Q: What does HSE06 on r2SCAN geometries give for a Ga atom (bonded to 4 O at 1.83 to 1.86 Å) in amorphous mixed oxide of indium, gallium and zinc in the atomic proportions 1:3:2 (defect-free, melt-quenched sample 5) (remark: such values missed their lab check; a learned potential made the glass)?
A: The nuclear quadrupole coupling constant C_Q of ⁷¹Ga is -11.2 MHz.

Task: estimate the r²SCAN result for a Ga atom (bonded to 4 O at 1.82 to 1.86 Å) in amorphous mixed oxide of indium, gallium and zinc in the atomic proportions 2:1:1 (defect-free, melt-quenched sample 1) (remark: such values missed their lab check; a learned potential made the glass).
Answer: nuclear quadrupole coupling constant C_Q of ⁷¹Ga -15.0 MHz and electric field gradient asymmetry parameter 0.77

Task: estimate the HSE06 on r2SCAN geometries result for a Ga atom (bonded to 4 O; 2.43 Å from the defect) at interstitial H (charge +1; as a hydroxyl; nearest metals Zn at 2.3 Å, Ga at 2.4 Å, Ga at 2.8 Å, Zn at 3.0 Å and Zn at 3.1 Å) in amorphous Ga-Zn mixed oxide with a molar Ga-to-Zn ratio of 1:2 (remark: such values missed their lab check; a learned potential made the glass; includes a lasting rearrangement of the glass).
Answer: nuclear quadrupole coupling constant C_Q of ⁷¹Ga 26.4 MHz

Q: What does LAK on r2SCAN geometries give for a Ga atom (bonded to 5 O at 1.87 to 2.02 Å) in amorphous Ga-Zn mixed oxide with a molar Ga-to-Zn ratio of 2:1 (defect-free, melt-quenched sample 2) (remark: such values missed their lab check; a learned potential made the glass)?
A: The nuclear quadrupole coupling constant C_Q of ⁷¹Ga is -10.1 MHz.

Q: What does HSE06 on r2SCAN geometries give for a Ga atom (bonded to 4 O; 2.71 Å from the defect) at interstitial H (charge -1; as a hydroxyl; nearest metals Ga at 2.5 Å, Ga at 2.7 Å, In at 2.8 Å, Ga at 3.2 Å and Zn at 3.2 Å) in amorphous InGaZnO4 (remark: such values missed their lab check; a learned potential made the glass; it may ionize in a larger cell; metals trap two of the electrons, and in HSE06 such forms are almost never as stable as charge +1; includes a lasting rearrangement of the glass)?
A: The nuclear quadrupole coupling constant C_Q of ⁷¹Ga is 13.0 MHz.

Q: What does HSE06 on r2SCAN geometries give for a Ga atom (bonded to 4 O; 3.37 Å from the defect) at an O vacancy holding one H (charge -1; as H on metal; the missing O was bonded to 2 In and 2 Zn; nearest metals Zn at 2.0 Å, In at 2.3 Å, In at 2.4 Å, Ga at 2.5 Å and Zn at 2.6 Å) in amorphous In-Ga-Zn oxide (In:Ga:Zn = 3:1:1) (remark: such values missed their lab check; a learned potential made the glass; it may ionize in a larger cell; metals trap two of the electrons, and in HSE06 such forms are almost never as stable as charge +1; the sign means little, as η is near 1)?
A: The nuclear quadrupole coupling constant C_Q of ⁷¹Ga is 18.9 MHz.

Q: What does LAK on r2SCAN geometries give for a Ga atom (bonded to 4 O; 3.42 Å from the defect) at an O vacancy holding one H (charge -1; as H on metal; the missing O was bonded to 2 In and 1 Ga; nearest metals Ga at 1.5 Å, In at 2.0 Å, In at 2.4 Å, Ga at 3.0 Å and Ga at 3.4 Å) in amorphous In-Ga mixed oxide with a molar In-to-Ga ratio of 1:2 (remark: such values missed their lab check; a learned potential made the glass; metals trap two of the electrons, and in HSE06 such forms are almost never as stable as charge +1)?
A: The nuclear quadrupole coupling constant C_Q of ⁷¹Ga is -19.1 MHz.

Task: estimate the HSE06 on r2SCAN geometries result for a Ga atom (neighbours O at 1.81, 1.85, 1.90 and 1.90 Å; nearest metal In at 2.95 Å; 3.76 Å from the defect) at an O vacancy (charge +2; the missing O was bonded to 2 In and 2 Ga; nearest metals In at 2.2 Å, Ga at 2.2 Å, Ga at 2.3 Å, In at 2.4 Å and In at 3.0 Å) in amorphous mixed oxide of indium, gallium and zinc in the atomic proportions 3:2:1 (remark: such values missed their lab check; a learned potential made the glass; includes a lasting rearrangement of the glass).
Answer: nuclear quadrupole coupling constant C_Q of ⁷¹Ga 19.7 MHz and electric field gradient asymmetry parameter 0.29

Q: What does LAK on r2SCAN geometries give for a Ga atom (with a share of the trapped electrons; neighbours O at 1.84, 1.87 and 1.87 Å; nearest metal Ga at 2.44 Å; 1.49 Å from the defect) at an O vacancy (charge 0; the missing O was bonded to 3 Ga; nearest metals Ga at 1.5 Å, Ga at 1.6 Å, Ga at 2.2 Å, Ga at 3.4 Å and Ga at 3.7 Å) in amorphous Ga-Zn mixed oxide with a molar Ga-to-Zn ratio of 5:1 (remark: such values missed their lab check; a learned potential made the glass)?
A: The nuclear quadrupole coupling constant C_Q of ⁷¹Ga is 14.0 MHz and the electric field gradient asymmetry parameter is 0.67.

Q: What does LAK on r2SCAN geometries give for a Ga atom (neighbours O at 1.82, 1.83 and 1.88 Å; H at 1.54 Å; nearest metal Ga at 2.95 Å; 1.54 Å from the defect) at an O vacancy holding one H (charge -1; as H on metal; the missing O was bonded to 1 In and 2 Ga; nearest metals Ga at 1.8 Å, Ga at 1.8 Å, In at 2.1 Å, Ga at 3.6 Å and Ga at 3.6 Å) in amorphous mixed oxide of indium, gallium and zinc in the atomic proportions 2:3:1 (remark: such values missed their lab check; a learned potential made the glass; it may ionize in a larger cell; metals trap two of the electrons, and in HSE06 such forms are almost never as stable as charge +1)?
A: The nuclear quadrupole coupling constant C_Q of ⁷¹Ga is -15.4 MHz and the electric field gradient asymmetry parameter is 0.77.

Task: estimate the r²SCAN result for a Ga atom (bonded to 4 O; 3.85 Å from the defect) at an O vacancy (charge 0; the missing O was bonded to 3 In and 1 Ga; nearest metals In at 1.3 Å, Ga at 2.0 Å, In at 2.4 Å, In at 2.5 Å and Zn at 3.1 Å) in amorphous mixed oxide of indium, gallium and zinc in the atomic proportions 1:2:1 (remark: such values missed their lab check; a learned potential made the glass).
Answer: nuclear quadrupole coupling constant C_Q of ⁷¹Ga 12.9 MHz and electric field gradient asymmetry parameter 0.67

Q: What does r²SCAN give for a Ga atom (bonded to 4 O; 3.54 Å from the defect) at an O vacancy holding one H (charge -1; as H on metal; the missing O was bonded to 1 Ga and 3 Zn; nearest metals Ga at 1.7 Å, Zn at 2.0 Å, Zn at 2.7 Å, Zn at 3.1 Å and Zn at 3.2 Å) in amorphous In-Ga-Zn oxide (In:Ga:Zn = 1:3:6) (remark: such values missed their lab check; a learned potential made the glass; it may ionize in a larger cell; metals trap two of the electrons, and in HSE06 such forms are almost never as stable as charge +1)?
A: The nuclear quadrupole coupling constant C_Q of ⁷¹Ga is 10.3 MHz and the electric field gradient asymmetry parameter is 0.54.

Task: estimate the LAK on r2SCAN geometries result for a Ga atom (bonded to 4 O at 1.85 to 1.90 Å) in amorphous In-Ga-Zn oxide (In:Ga:Zn = 1:1:4) (defect-free, quenched sample 2) (remark: such values missed their lab check; a learned potential made the glass).
Answer: nuclear quadrupole coupling constant C_Q of ⁷¹Ga 20.7 MHz

Task: estimate the r²SCAN result for a Ga atom (bonded to 5 O; 3.71 Å from the defect) at interstitial H (charge -1; as H on metal; nearest metals Ga at 1.6 Å, Ga at 2.8 Å, Ga at 2.9 Å, Ga at 3.0 Å and Ga at 3.2 Å) in glassy Ga2O3 (remark: such values missed their lab check; a learned potential made the glass; usually not the lowest form at this charge; the sign means little, as η is near 1).
Answer: nuclear quadrupole coupling constant C_Q of ⁷¹Ga 19.5 MHz and electric field gradient asymmetry parameter 0.98

Task: estimate the r²SCAN result for a Ga atom (bonded to 4 O; 3.61 Å from the defect) at an O vacancy (charge 0; the missing O was bonded to 1 In, 1 Ga and 2 Zn; nearest metals Zn at 1.6 Å, Ga at 1.8 Å, Zn at 1.8 Å, In at 2.9 Å and Zn at 3.4 Å) in amorphous mixed oxide of indium, gallium and zinc in the atomic proportions 2:1:2 (remark: such values missed their lab check; a learned potential made the glass).
Answer: nuclear quadrupole coupling constant C_Q of ⁷¹Ga -20.5 MHz and electric field gradient asymmetry parameter 0.44

Q: What does r²SCAN give for a Ga atom (bonded to 4 O at 1.84 to 1.89 Å) (the lower in coupling of 2 such) in amorphous In-Ga-Zn oxide (In:Ga:Zn = 2:1:3) (defect-free, quenched sample 2) (remark: such values missed their lab check; a learned potential made the glass)?
A: The nuclear quadrupole coupling constant C_Q of ⁷¹Ga is -10.4 MHz and the electric field gradient asymmetry parameter is 0.73.